At the PBEsol level, CrW<sub>2</sub>CN<sub>2</sub> [Amm2] (ε_[100] = -1%, uniaxial) shows a cell volume per atom of 9.4 Å³/atom.

At the HSE06@PBE level, CdZn<sub>5</sub>O<sub>6</sub> [P3m1] (under biaxial strain of -1.5% in the (0001) plane, other dimensions fixed) shows a computed direct band gap of 1.723 eV.

According to EAM (force field), NiAl<sub>7</sub> [Cmmm] has a cell volume per atom of 16.0 Å³/atom.

According to PBE, Sc<sub>3</sub>GaN<sub>4</sub> [P6<sub>3</sub>mc] has a cell volume per atom of 13.1 Å³/atom.

According to PBE, Fe<sub>3</sub>Co<sub>2</sub>Ni [P4/mmm] has a ρ of 8.275 g/cm³, an average nearest-neighbour interatomic distance of 2.458 Å, a unit-cell parameter a of 2.739 Å, a lattice parameter c of 9.203 Å and an average distance from the Ni site to its 12 nearest neighbors of 2.588 Å.

According to PBEsol, CdMg<sub>4</sub>O<sub>5</sub> [I-4m2] (under biaxial strain of -2.4% in the (001) plane, other dimensions fixed) has a static k value of 6.5.

At the PBE level, Pd<sub>3</sub>Ni<sub>5</sub>Si<sub>8</sub> [Cm] shows a cell volume per atom of 13.3 Å³/atom.

At the optB88-vdW level, TiHf<sub>2</sub>NbS<sub>8</sub> [Cmm2] shows a formation energy of -1.53 eV per atom.